Simulation summary

Within r2SCAN, CaAg2SiTe4 [I-42m] is found to have a mh* (harmonic average over directions) of 0.446 m_e.